Within r2SCAN+rVV10 with HSE06 band edges, Cu2HgSiTe4(001) on a PbSe(100) substrate (remark: this method missed its lab check) is found to have a valence offset (film less substrate) of 0.22 eV and a conduction offset (film less substrate) of 0.69 eV. The 193Ir Mössbauer spectrum of FeCoIr in I4mm was studied in DFT-r2SCAN, where its quadrupole splitting (Ir) equals 0.46 mm/s, its field gradient Vzz (Ir) equals 2.96 ×10²¹ V/m² and its field gradient's asymmetry (Ir) equals 0.00. Holes in Bi3InS6 in R3m was studied in HSE06 with spin–orbit coupling, where its highest power factor over relaxation time (300 K) equals 7.7 ×10¹⁰ W/(m K² s), its highest power factor over relaxation time (600 K) equals 17 ×10¹⁰ W/(m K² s) and its highest power factor over relaxation time (900 K) equals 29 ×10¹⁰ W/(m K² s). Within r2SCAN+rVV10, Ca8Bi3Sb3 in C2 is found to have a rms displacement at 298 K (Sb, a) of 0.107 Å, a rms displacement at 298 K (Sb, b) of 0.108 Å and a rms displacement at 298 K (Sb, c) of 0.105 Å. Within r2SCAN+rVV10, the 189Os Mössbauer spectrum of OsOF5 in Pnma is found to have a quadrupole coupling (Os) of -2.82 mm/s, a field gradient Vzz (Os) of -3.96 ×10²¹ V/m² and a field gradient's asymmetry (Os) of 0.07. P-type carriers in beta-barium dihydroxide was studied in HSE06 with spin–orbit coupling, where its Seebeck coefficient at 300 K (doping 1e+21 per cm³) equals 99 μV/K. Within r2SCAN+U+rVV10 shifted to the HSE06 gap, Ni(CO3)(O2) in P1 is found to have an onset of direct absorption at 1 per μm of 3.41 eV, a calculated onset above band gap of 0.07 eV, an onset of direct absorption at 10 per μm of 3.43 eV, a direct absorption at 589 nm of 0.00 per μm and an efficiency of an ideal solar cell 0.5 μm thick by direct absorption of 1.6 %. MnZn6 in Fm-3m was studied in r2SCAN with spin–orbit coupling, where its magnetic anisotropy constant equals -0.021 MJ/m³ and its magnetic anisotropy energy equals -0.014 meV per magnetic atom. Mn2Pd3Au2 in C2/m was studied in DFT-r2SCAN, where its field gradient Vzz (Au) equals 5.42 ×10²¹ V/m² and its field gradient's asymmetry (Au) equals 0.96. MgGaAlSe4 in I-4 was studied in r2SCAN+rVV10 and r2SCAN, where its hole polaron mass equals 1.4 m_e. Within r2SCAN+rVV10 shifted to the HSE06 gap, KSnH in P21/m is found to have a direct absorption at 589 nm of 15 per μm. VMnAl in I4mm was studied in r2SCAN with spin–orbit coupling, where its magnetic anisotropy constant equals -0.21 MJ/m³ and its magnetic anisotropy energy equals -0.027 meV per magnetic atom. Within r2SCAN with HSE06 band edges, a manganese-for-zinc substitution (Mn_Zn) in wurtzite zinc(II) oxide (remark: this method failed its lab check on such levels) is found to have a transition level above valence band (+3/+2) of 0.28 eV, a transition level above valence band (+2/+1) of 0.73 eV, a transition level below conduction band (+2/+1) of 1.80 eV, a transition level above valence band (+1/0) of 1.47 eV and a transition level below conduction band (+1/0) of 1.06 eV. Within r2SCAN with spin–orbit coupling, SrMnNiP2 in I-4m2 is found to have an orbital moments (spins along c, Sr) of -0.003 μB, an orbital moments (spins along c, Mn) of -0.007 μB, an orbital moments (spins along c, P) of -0.004 μB, an orbital moments (spins along a, Sr) of -0.001 μB and an orbital moments (spins along a, Mn) of 0.009 μB. CuCoAlO4 in P4122 was studied in DFT-r2SCAN, where its Curie Weiss temperature equals 18 K. non-crystalline Sb0.34Se0.37S0.29 was studied in r2SCAN with HSE06's shift, where its calculated Tauc gap equals 1.629 eV and its refractive index at 1550 nm equals 2.871. An oxygen-for-nitrogen substitution (O_N) in α-NaFeO2-type SrHfN2 (defect formation energy minimized over growth conditions) was studied in r2SCAN with HSE06 band edges (remark: further charges may be stable), where its formation energy with Fermi level in mid gap equals -0.55 eV. Within DFT-HSE06, O on F's site in Na5Pr4Si4O16F in I-4 (remark: 4f levels left out) is found to have a transition level above valence band (+1/0) of 1.46 eV, a transition level below conduction band (+1/0) of 4.78 eV, a transition level above valence band (0/-1) of 1.96 eV and a transition level below conduction band (0/-1) of 4.28 eV. Within r2SCAN with hybrid band edges, the interface between amorphous Al0.9Si0.1O0.34N0.8 and 4H-SiC (remark: a learned potential made the glass; this method missed its lab check) is found to have a hole barrier of 0.86 eV. A vacancy on the tin sublattice (V_Sn) in Ag2CdSnSeS3 in Cm was studied in DFT-HSE06, where its transition level above valence band (+2/+1) equals 0.55 eV, its transition level below conduction band (+2/+1) equals 0.58 eV, its transition level above valence band (+1/0) equals 0.82 eV and its transition level below conduction band (+1/0) equals 0.31 eV. FeCoNiPt in Pmmm was studied in DFT-r2SCAN, where its field gradient Vzz (Ni) equals -0.19 ×10²¹ V/m², its field gradient's asymmetry (Ni) equals 0.11, its quadrupole coupling size (Ni) equals 0.743 MHz, its field gradient Vzz (Pt) equals 1.38 ×10²¹ V/m² and its field gradient's asymmetry (Pt) equals 0.33. Within r2SCAN with HSE06 band edges, a gadolinium-for-calcium substitution (Gd_Ca) in ordered Sr0.5Ca0.5O in I41/amd (defect formation energy minimized over growth conditions) (remark: further charges may be stable) is found to have a formation energy with Fermi level in mid gap of -1.64 eV. Within r2SCAN+rVV10 with HSE06 band edges, a manganese-for-scandium substitution (Mn_Sc) in ScSb3Te6 in R-3m (defect formation energy minimized over growth conditions) (remark: further charges may be stable) is found to have a formation energy with Fermi level in mid gap of -0.10 eV. Na2CeCuCl8 in P-1 was studied in r2SCAN+rVV10 shifted to the HSE06 gap, where its onset of direct absorption at 10 per μm equals 3.32 eV. The 193Ir Mössbauer spectrum of Mg3ZrIr4 in P4/mmm was studied in DFT-r2SCAN, where its quadrupole splitting (Ir) equals -0.83 mm/s, its field gradient Vzz (Ir) equals -4.83 ×10²¹ V/m² and its field gradient's asymmetry (Ir) equals 0.86. Mg on Ga's site in SrGa2O4 in P21/c (site 4e at 0.3 0.59 0.89, in the growth that favours it most) was studied in r2SCAN with HSE06 band edges (remark: further charges may be stable), where its formation energy with Fermi level in mid gap equals 1.19 eV. Within r2SCAN with spin–orbit coupling, Cs2CrH5 in P4/mmm is found to have a magnetic anisotropy constant of -0.030 MJ/m³ and a magnetic anisotropy energy of -0.031 meV per magnetic atom. Within DFT-r2SCAN, TiPt2 in Cmcm is found to have a field gradient Vzz (Pt) of -16.5 ×10²¹ V/m² and a field gradient's asymmetry (Pt) of 0.14. Within r2SCAN with spin–orbit coupling, Hf2CoIr in P4/mmm is found to have a magnetic anisotropy constant of 3.20 MJ/m³, a magnetic anisotropy energy of 1.3 meV per magnetic atom, a magnetic anisotropy field of 29 T, a magnetic hardness parameter of 7.14 and a bound on the energy product of 16 kJ/m³. Within r2SCAN with spin–orbit coupling, MnNi5 in Cmmm is found to have a magnetic anisotropy constant of 0.17 MJ/m³, a magnetic anisotropy energy of 0.012 meV per magnetic atom, a magnetic anisotropy field of 0.34 T, a magnetic hardness parameter of 0.37 and a bound on the energy product of 246 kJ/m³. Within DFT-r2SCAN, ScTiFe2 in P4/mmm is found to have a mean spins with what they induce (Fe) of 1.22 μB. laitakarite (Bi4Se3) in R-3m was studied in r2SCAN with spin–orbit coupling (remark: The undoped crystal's own electrons and holes change the coefficient by 10 μV/K or more up to 10²⁰ per cm³ at 300 K, up to 10²⁰ at 600 K and up to 10²¹ at 900 K, and the second set's often at heavier doping and lower temperature too. Those values, of which some even have their sign reversed, hang on the overlap, and on giving electrons and holes the same relaxation time. r2SCAN can close a real gap. HSE06 gives these bands no gap), where its undoped Seebeck coefficient with scattering by density of states (900 K) equals 3 μV/K.